Simulation summary

compound, symmetry, case, method, remark, result
amorphous oxide with a metal composition of In:Ga:Zn = 1:3:2, -, "O atom (bonded to 2 Ga and 1 Zn; 3.69 Å from the defect) at an O vacancy (charge +2; the missing O was bonded to 1 In, 2 Ga and 1 Zn; nearest metals In at 2.0 Å, Ga at 2.3 Å, Zn at 2.4 Å, Ga at 2.4 Å and In at 2.7 Å)", r2SCAN, "not checked against measurements; a learned potential made the glass; includes a lasting rearrangement of the glass; without the cell's charged background, about 0.2 eV higher per unit of positive charge; with the core hole its sign may differ", initial-state O 1s core-level binding energy shift relative to the O average in the defect-free film 0.48 eV; initial-state ΔBE(O 1s) vs. the same atom without the defect 0.27 eV
m-HfO2, -, "oxygen vacancy defect next to scandium at the hafnium position (Vac(O)–Sc(Hf)), charge 0, spin 1/2, on the O site with 3 Hf at a mean 2.08 Å, about C1 symmetry, nucleus: Hf with 6 O at 2.03 to 2.22 Å, with the most spin", r2SCAN on HSE06 geometries, "hardly checked against measurements for such a metal; the orbital term is left out, and may be large; the isotropic part lacks core polarization", A_iso(¹⁷⁷Hf) 179 MHz; ¹⁷⁷Hf dipolar HFC A_dip (A∥ = A_iso + 2A_dip) 12.8 MHz
amorphous indium-zinc oxide (1:5 In:Zn), -, "Zn atom (bonded to 5 O; 3.80 Å from the defect) at interstitial H (charge -1; as H on metal; nearest metals Zn at 1.6 Å, Zn at 1.7 Å, Zn at 2.9 Å, Zn at 3.2 Å and Zn at 3.2 Å)", HSE06 on r2SCAN geometries, such values missed their lab check; a learned potential made the glass; usually not the lowest form at this charge; includes a lasting rearrangement of the glass, C_Q (e²qQ/h) of ⁶⁷Zn 27.5 MHz
single molybdenum adatom on Al(111) whose surface layer is a quarter Mn, -, -, RPBE, "the same calculation in r2SCAN+rVV10 missed its lab check on metal adatoms; the adatom is metastable, as it's lower once it enters or rearranges the surface; the adatom is partly embedded, or the surface buckles under it; the added element's arrangement is assumed", adatom binding energy relative to the free atom (negative = bound) -4.271 eV
interstitial H atom close to the interface between SiO2 and Si(001) (model no. 2), -, "interface 1, 1.4 Å deep in Si, 2 bonded Si neighbours when charged +1, 1 when charged -1", HSE06, one site in one model; includes a wider rearrangement of the stack; this method missed its lab check, "defect level for the vertical transition from charge 0 to -1, measured from the silicon valence band edge 1.24 eV; E_relax after vertical transition (0 → -1) 0.33 eV; defect level for the vertical transition from charge -1 to 0, measured from the silicon valence band edge 0.50 eV; E_relax after vertical transition (-1 → 0) 0.41 eV; configuration coordinate displacement ΔQ for the 0/-1 transition 2.9 amu^½ Å"
reaction Sc(N(CH3)2)3* → Sc(CH3NCH2)(N(CH3)2)2* + H* on Al/Sc-terminated Al3Sc(111) precovered with 15.3 Al per nm², -, 2.03 nm² surface supercell, r2SCAN+rVV10//rev-vdW-DF2, "the same calculation in rev-vdW-DF2 missed its lab check on clean surfaces' barriers; the barrier may be far too high, as the path may not begin at the reactant's lowest pose; the surface itself rearranges; only an estimate, as no saddle converged", "saddle-point energy with respect to the gaseous reactant -3.18 eV; transition-state destabilization relative to the clean surface, both energies referenced to the gas (positive = less stable) -1.04 eV"
N2H4* → 2 NH2* on I-precovered Mo(110) (6.2 I/nm²), -, 1.12 nm² surface supercell, RPBE//rev-vdW-DF2, "any barrier to entering the layer is left out; only an estimate, as no saddle converged", saddle-point energy with respect to the gaseous reactant 0.78 eV
4H-SiC, -, "titanium at the silicon position next to beryllium at the silicon position (Ti(Si)–Be(Si)), first defect on the hexagonal (h) and second on the cubic (k) Si site, net magnetic moment 2 μB when the charge is 0 and 1 μB when it is -1", DD-r2SCAN + one-dimensional multiphonon theory with HSE06 coupling, "the spin is unsure; the carrier changes its orbital on the way; from an extrapolated curve; near or past the s-wave limit, so it only shows fast capture; such values missed their lab check badly, and real capture can be far faster", "direct multiphonon hole capture cross-section at 300 K, charge state -1 3.2e-13 cm²"
amorphous gallium-zinc oxide (5:1 Ga:Zn), -, "Ga atom (with a share of the trapped electrons; neighbours O at 1.84, 1.93 and 2.10 Å; nearest metal Ga at 2.49 Å; 1.67 Å from the defect) at an O vacancy (charge 0; the missing O was bonded to 3 Ga; nearest metals Ga at 1.2 Å, Ga at 1.7 Å, Ga at 2.6 Å, Ga at 3.1 Å and Ga at 3.1 Å)", HSE06 on r2SCAN geometries, "such values missed their lab check; a learned potential made the glass; includes a lasting rearrangement of the glass; the sign means little, as η is near 1", nuclear quadrupole coupling constant C_Q of ⁷¹Ga 28.9 MHz; electric-field-gradient (EFG) asymmetry η 0.89
amorphous oxide with a metal composition of In:Ga:Zn = 3:2:1, -, "Zn atom (bonded to 4 O; 4.00 Å from the defect) at an O vacancy holding one H (charge +1; as H on metal; the missing O was bonded to 2 In, 1 Ga and 1 Zn; nearest metals Ga at 1.8 Å, Zn at 2.1 Å, In at 2.2 Å, In at 2.5 Å and In at 3.4 Å)", HSE06 on r2SCAN geometries, such values missed their lab check; a learned potential made the glass, C_Q (e²qQ/h) of ⁶⁷Zn 22.1 MHz
amorphous oxide with a metal composition of In:Ga:Zn = 4:1:1, -, "O atom (bonded to 2 In and 1 Ga; to 2 In and 2 Ga without the defect; 2.51 Å from the defect) at an O vacancy with one H 3.5 Å away (charge -1; as H on metal; the missing O was bonded to 2 In and 1 Ga; the metals nearest to the vacant site are In at 1.7 Å, In at 1.8 Å, In at 2.1 Å, In at 3.0 Å and In at 3.6 Å)", r2SCAN, "not checked against measurements; a learned potential made the glass; it may ionize in a larger cell; metals trap two of the electrons, and in HSE06 such forms are almost never as stable as charge +1; without the cell's charged background, about 0.2 eV higher per unit of positive charge; with the core hole its sign may differ", initial-state O 1s core-level binding energy shift relative to the O average in the defect-free film -0.42 eV; initial-state ΔBE(O 1s) vs. the same atom without the defect -0.35 eV
cubic Ir, Fm-3m, "randomly distributed W_Ir substitutional defects, defect-to-lattice-site ratio 5.8:100, frozen ions, orientationally averaged", LDA + Kubo-Greenwood on PBEsol geometries, "spin-orbit coupling, which is left out, would probably raise it", residual (zero-temperature) resistivity 12.6 uOhm cm; residual resistivity per unit defect concentration 2.2 μΩ cm per % of sites
the aqueous cleavage of the Si-O bond of Si(OH)F2-OH by water (helped by H3PO4), -, "3 further explicit waters, etchant at 1 mol/L, associative path", PBE0-D3(BJ)/SMD//B3LYP-D4, "this method missed its lab check; in ωB97M-V/SMD it lies below a neighboring minimum, so is no barrier from that side", Gibbs energy ΔG of transition state 3 (hydrogen transfer step) with respect to infinitely separated reactants at 25 °C 22.1 kJ/mol
cubic Ni3Si, Pm-3m, "Zr dissolved, chemical potentials bounded by the elemental phases or spontaneous vacancy formation, competing compounds not considered", PBEsol on r2SCAN geometries, the same calculation in r2SCAN missed its lab check, "activation energy for Ni-vacancy-mediated diffusion at equilibrium under Ni-rich conditions, referenced to the most stable site 4.57 eV; equilibrium activation energy Q for diffusion via Ni vacancies in the Si-rich limit, measured from its lowest-energy site 1.66 eV"
α-cristobalite SiO2(101) slab with single (Q3) silanols at a coverage of 4.9 nm⁻², -, "O atom (in C10H10LaO3; bonded to O and C; one of 2 alike) of the adsorbed product of the step O-La(C5H5)2* + O3 → O-La(C5H5)(C5H5O3)* (earlier: LaCp3 binds at O-H and loses Cp as CpH), 0.61 nm⁻² coverage", r2SCAN ΔSCF on r2SCAN+rVV10 geometries, "not checked against measurements; the product may have lower forms; less sure, as electrons probably drifted into a level that the hole pulls down", O 1s binding energy shift relative to O bonded to O in gas-phase O3 -3.28 eV; final-state effect on the oxygen 1s core-level shift from oxygen bonded to another O atom in an isolated O3 molecule -1.80 eV
clean (110) surface of tungsten, -, "surface W atom (bonded to 10 W, and to Cl of the adsorbate; level with the adsorbate-free surface's top heavy atom; one of 6 alike) beside reacted InCl3 (split into In (on W) and 3 × Cl (on W)), 0.88 nm⁻² coverage", r2SCAN on r2SCAN+rVV10 geometries, other products may be lower, "ground-state Bader charge of W 0.11 e; W Bader charge (core-hole state, incl. hole charge) -0.45 e; max–min spread in initial-state W 4f7/2 chemical shifts among like atoms 0.10 eV"
Sn_3 on single-layer MoTe2, -, "minimum-energy configuration found, non-reacted with the surface", r2SCAN+rVV10, this method missed its lab check, "cluster binding energy per atom vs. separated adatoms on the surface (positive = bound) 1.15 eV; ΔE for detaching one adatom to infinite separation on the surface 1.89 eV; cohesive energy per atom of the adsorbed cluster, including its bonding to the surface, vs. free atoms (positive = bound) 2.35 eV"
excess boron atom in a-TaN, -, "ensemble average over cells, no zero-point contribution", RPBE on rescaled r2SCAN geometries, "not checked against measurements; the glass itself settled at a site, which makes this unsure; a most stable site has a host atom moved to another place, and a lower one may have been missed; a learned potential made the glass", "solution energy per solute atom at the energetically preferred site, with respect to α-rhombohedral boron -0.64 eV"
trigonal Nb2N, P-31m, "vacancy-mediated indium diffusion, occupying the Nb lattice site, associated with a missing Nb atom", r2SCAN, not checked against measurements; activation energies built on it missed their lab check, "barrier to migration parallel to the (001) plane 3.33 eV; E_m (3D), upper bound 3.81 eV; peak energy of the highest impurity–vacancy exchange step, measured from the most strongly bound impurity–vacancy pair 0.92 eV"
"breaking of the Si-O bond in a cluster model of SiO2, Si(OSiH3)F2-OSiH3, on reaction with F⁻ in the aqueous phase", -, "plus 6 explicit H2O, etchant conc. 1 M, proceeding associatively", LC-ωPBE-D3(BJ)/SMD//B3LYP-D4, this method missed its lab check, "activation free energy at 25 °C (largest rise from the reactants or any earlier minimum) 44.2 kJ/mol; log10 k (Eyring, per bond, k in s⁻¹, 25 °C, 1 M etchant) 5.0"
tetragonal Ti2CN, I41/amd, "vacancy-mediated palladium diffusion, ordered alloy, substitutional on the Ti site, paired with a Ti vacancy", PBEsol on r2SCAN geometries, the same calculation in r2SCAN missed its lab check; diffusion in real samples may be far faster, "diffusion activation energy at the equilibrium vacancy concentration, bulk Ti reference 9.61 eV"
clean Cu2O(111), -, "S atom (in CH3O3S; bonded to 3 O and C; accepting an H bond from O) of reacted MeSO3H (split into CH3O3S (on Cu) and H (on O)), 0.81 nm⁻² coverage", PBEsol ΔSCF on r2SCAN+rVV10 geometries, "its lab check passed, but had no case like this; another termination may be more stable; the surface is metastable, as it has a lower form; includes a rearrangement of the slab; other products may be lower; less sure, as electrons probably drifted into a level that the hole pulls down", binding energy E_b of the sulfur 2p3/2 level with respect to the vacuum level of the surface without adsorbates (calibrated to one measured line) 172.89 eV
2H-phase MoTe2 (P63/mmc) with 6.25% substitution of Se for Te (dopant density 1.6×10²¹ cm⁻³), -, "layered bulk crystal, periodic neutral dopants, pristine r2SCAN+rVV10 cell, no SOC", HSE06 on r2SCAN+rVV10 geometries, not checked against measurements, "doped-to-undoped conduction band velocity ratio at the filling level for one electron per dopant, corrected for supercell band folding 0.99; unfolded CB spectral weight at E_F assuming 1 e⁻ per dopant 90 %; Se-derived fraction of the conduction band (CB) at the nominal Fermi level for one electron per impurity 0.8 %; host CB weight on the substitution site before doping (at E_F for one electron per dopant) 1.1 %"
"aqueous conversion of [Ce(C6H5O7)(H2O)5]⁺ (dodecahedral, singlet, ligand bound by 1 alcohol O and 2 carboxyl O, protonated at carboxyl O) to [Ce(C6H5O7)(H2O)6]⁺ (capped square antiprismatic, singlet, ligand bound by 1 alcohol O and 2 carboxyl O, protonated at carboxyl O)", -, "balanced by liquid water; ligand, in any protonation state: citrate", ωB97M-V/SMD//B3LYP-D4 with 12 explicit outer waters and a learned potential's vibrations, not checked against measurements; unsure by about 10 kJ/mol, standard Gibbs energy change at 25 °C 11.0 kJ/mol
Cl loss from adsorbed Al(CH3)2Cl to give Al(CH3)2* and Cl* on the Al/Co termination of CoAl(110) after preadsorption of 6.6 CH3/nm², -, 0.91 nm² surface supercell, harmonic transition-state theory on r2SCAN+rVV10//rev-vdW-DF2, "the same calculation in rev-vdW-DF2 missed its lab check on clean surfaces' barriers; the barrier may be too high, as the path starts above the reactants' lowest state; the saddle has no imaginary mode on a rigid slab; the layer rearranges into a higher form than its reference, and a lower one may exist; any barrier to entering the layer is left out; the slab's lower magnetic state isn't used", "log10 of the reactive sticking probability at 300 °C, assuming no blocking by the layer -7.4"
wurtzite AlN, -, "aluminum vacancy defect next to scandium at the aluminum position (Vac(Al)–Sc(Al)), total magnetic moment 2 μB for q = -1 and 1 μB for q = -2", DD-r2SCAN, such values missed their lab check, "Franck–Condon relaxation energy in charge state -1 after a vertical transition from charge state -2 0.82 eV; S_HR in charge state -1, from the geometry of charge state -2 13; energy of the effective phonon mode at charge -1, 1D configuration coordinate for the -1/-2 transition 56 meV; Franck–Condon relaxation energy in charge state -2 after a vertical transition from charge state -1 0.85 eV; S_HR in charge state -2, from the geometry of charge state -1 13; energy of the effective phonon mode at charge -2, 1D configuration coordinate for the -1/-2 transition 59 meV"
Si3Ge (P-4m2) doped with aluminum to 1.9×10²⁰ cm⁻³ (0.521% of the silicon sites), -, "ordered alloy, periodic neutral dopants, site beside 2 Si and 2 Ge, undoped r2SCAN lattice, site symmetry mm2, no SOC", LAK on r2SCAN geometries, "not checked against measurements; another form is close in energy, and other methods may prefer it", hole Fermi energy measured down from the top of the valence band 0.104 eV; Fermi level position below the conduction band minimum 0.998 eV
wurtzite-type ZnS with cadmium substituted on 41.7% of the cation sites, -, "zero stress, single Zn28Cd20S48 SQS, lowest-energy unconstrained switching path found, 48 f.u. reversed", HSE06 on r2SCAN+rVV10 geometries, -, computed bandgap energy (at the transition state) 2.80 eV
Ru, P63/mmc, "ordered Rh-for-Ru substitution (1 per 16 Ru sites), modeled as electrically neutral Ru15Rh in a P-6m2 cell", r2SCAN, good to about 1 Å³, volume difference from the pure host crystal per rhodium atom 0.1 Å³
"TiN(111) capped by a complete O layer occupying the sites the next N layer would take, one O in three bearing H", -, "band of the symmetric C-H stretch of CH3 bonded to Si (3 modes per cell) at the reacting site after the step O-H* + SiMe3(NMe2) → O-SiMe3* + HNMe2, 0.9 nm² supercell", PBEsol, such values missed their lab check in r2SCAN+rVV10; an idealized termination; the product may have lower forms, intensity-weighted band centre (harmonic) 2950 1/cm
rutile TiO2, -, "gallium at the titanium position next to aluminum at the titanium position (Ga(Ti)–Al(Ti)), charge -1, spin 1/2, about C1 symmetry, nucleus: Al with 6 O at 1.86 to 1.96 Å, part of the defect, 1.96 Å from the atom with the most spin", HSE06, this charge is never the stable one, aluminum-27 nuclear quadrupole coupling eQV_zz/h -3.19 MHz; EFG asymmetry (V_xx − V_yy)/V_zz 0.65; local spin population from Voronoi analysis -0.006 electrons; s-orbital spin population in the atom's PAW sphere -0.002 electrons; net p-electron spin within the atom's projector augmented-wave sphere -0.004 electrons; d contribution to the site's PAW-sphere spin magnetisation -0.001 electrons
Si(110) with a monolayer of H (one on each outermost Si atom), -, "etch step (*Si)(*SiH)Si(OH)2 + HF(g) → (*Si)SiF(OH)2 + *SiH2 (HF breaking the Si-Si chain bond; once the site has reacted with 1 H2O), 1.25 nm² supercell", transition-state theory on HSE06-D3(BJ)//r2SCAN+rVV10, r2SCAN+rVV10 missed its lab check on barriers, "log10 reaction rate (s⁻¹ per free site, from gas, 1 Torr, 25 °C) -17.3; log10 reaction rate (s⁻¹ per free site, from gas, 1 Torr, 250 °C) -8.7; log10 reaction rate (s⁻¹ per free site, from gas, 1 Torr, 600 °C) -4.1; decadic logarithm of the barrier-crossing rate constant in s⁻¹ from the adsorbed state at 25 °C -15.4; decadic logarithm of the barrier-crossing rate constant in s⁻¹ from the adsorbed state at 250 °C -3.4; decadic logarithm of the barrier-crossing rate constant in s⁻¹ from the adsorbed state at 600 °C 3.1"